Calculated properties

formula & system & functional & remark & result \\
\hline
the reaction Hdmap* → dmap* + H* on Cu(111) & Hdmap: 1-dimethylamino-2-propanol, dmap: 1-dimethylamino-2-propoxide & RPBE//rev-vdW-DF2 & the reactant is unbound in this method, so this means little & intrinsic activation energy of the surface step, from the adsorbed reactant 1.26 eV \\
Ni(CH$_2$CHCH$_2$)(CH$_2$CHCH)* → Ni(CH$_2$CHCH$_2$)* + CH$_2$CHCH* on Ni-terminated δ-Ni$_2$Si(100) (lattice parameters b < a < c) & - & RPBE//rev-vdW-DF2 & the saddle has no imaginary mode on a rigid slab & intrinsic activation energy of the surface step, from the adsorbed reactant 0.42 eV \\
reaction Rh(EtCp)(chd)* → Rh(cyclo[C(CHCH3)CHCHCHCH])(chd)* + H* on Rh(111) precovered with 10.2 H per nm² & 1.57 nm² cell, chd: 1,3-cyclohexadiene & rev-vdW-DF2 & this method missed its lab check on clean surfaces' barriers & intrinsic activation energy of the surface step, from the adsorbed reactant 0.35 eV; transition-state energy relative to that on the clean surface, both referenced to the gas phase 0.21 eV \\
reaction Ru(acac)3* → Ru(CH3C(O)CHC(CH2)O)(acac)2* + H* on Ru(0001) precovered with 12.6 Si per nm² & 1.59 nm² cell, acac: acetylacetonate & RPBE//rev-vdW-DF2 & the surface itself rearranges; an adsorbed state may be short-lived; the layer has a lower arrangement that the search missed; the barrier may be far too high, as the path may not begin at the reactant's lowest pose; the layer rearranges into a lower form than its reference; the search may have missed a lower arrangement of the layer; only an estimate, as no saddle converged; the reactant is unbound in this method, so this means little & intrinsic activation energy of the surface step, from the adsorbed reactant 1.54 eV \\
reaction cyclo[CH2CH2CH2CHCH]* → cyclo[CH2CH2CHCHCH]* + H* on Mo/Si-terminated tetragonal MoSi2(110) & - & rev-vdW-DF2 & this method missed its lab check & intrinsic activation energy of the surface step, from the adsorbed reactant 0.58 eV; TS energy vs. gas-phase reactant -0.61 eV \\
cleavage of chlorine from surface-bound Al(CH$_3$)$_2$BrCl, with Al(CH$_3$)$_2$Br and Cl both staying adsorbed, on Al$_3$Ti(110) terminated by aluminum & - & rev-vdW-DF2 & this method missed its lab check; the path may rise further; only an estimate, as no saddle converged; further bonds break past the saddle & intrinsic activation energy of the surface step, from the adsorbed reactant 0.55 eV \\
the reaction WO2Br2* → WO2Br* + Br* on W(110) & - & optB88-vdW//rev-vdW-DF2 & the same calculation in rev-vdW-DF2 missed its lab check; a bond is so stretched that an adsorbate may be little more than its pieces & intrinsic activation energy of the surface step, from the adsorbed reactant 0.30 eV \\
SiCl$_4$* dissociation to SiCl$_3$* + Cl* over Si-terminated TiSi(210) (lattice constants b < c < a) & - & rev-vdW-DF2 & this method missed its lab check & intrinsic activation energy of the surface step, from the adsorbed reactant 0.35 eV; TS energy vs. gas-phase reactant -0.22 eV \\
the reaction CH2NH2* → CH2NH* + H* on Mo(111) & - & optB88-vdW//rev-vdW-DF2 & the same calculation in rev-vdW-DF2 missed its lab check & intrinsic activation energy of the surface step, from the adsorbed reactant 0.94 eV \\
TaNI$_2$* dissociation into TaI$_2$* and N* on the N-terminated ε-TaN(10$\bar{1}$1) surface & - & RPBE//rev-vdW-DF2 & - & intrinsic activation energy of the surface step, from the adsorbed reactant 1.68 eV \\
PH* + * → H* + P* on Al-terminated RuAl(100), with * a surface site & - & RPBE//rev-vdW-DF2 & - & intrinsic activation energy of the surface step, from the adsorbed reactant 0.11 eV \\
the reaction CCHCHCCHC* → CHCCHCHC* + C* on Si-terminated C49-TiSi2(021) (axes a < c < b) & - & RPBE//rev-vdW-DF2 & - & intrinsic activation energy of the surface step, from the adsorbed reactant 1.70 eV \\
decomposition of chemisorbed or physisorbed SiF$_3$I to surface-bound SiF$_3$ and I on Co/Si-terminated CoSi(100) & - & RPBE//rev-vdW-DF2 & - & intrinsic activation energy of the surface step, from the adsorbed reactant 0.34 eV; TS energy vs. gas-phase reactant 0.30 eV \\
the reaction Ni(iPr-dad)2* → Ni(iPr-dad)* + iPr-dad* on Ni/Si-terminated NiSi(111) & iPr-dad: 1,4-diisopropyl-1,4-diazabutadiene & r2SCAN+rVV10//rev-vdW-DF2 & the same calculation in rev-vdW-DF2 missed its lab check; the path may rise further; only an estimate, as no saddle converged & intrinsic activation energy of the surface step, from the adsorbed reactant 0.29 eV; TS energy vs. gas-phase reactant -1.81 eV \\
SiHCl$_2$* → SiHCl* + Cl* on the Si-terminated tetragonal WSi$_2$(112) surface & - & RPBE//rev-vdW-DF2 & the surface itself rearranges & intrinsic activation energy of the surface step, from the adsorbed reactant 0.60 eV \\
the reaction Ru(acac)2(CO)2* → Ru(acac)2(CO)* + CO* on Ru/Si-terminated CsCl-type RuSi(110) & acac: acetylacetonate & optB88-vdW//rev-vdW-DF2 & the same calculation in rev-vdW-DF2 missed its lab check & intrinsic activation energy of the surface step, from the adsorbed reactant 0.30 eV; TS energy vs. gas-phase reactant -0.77 eV \\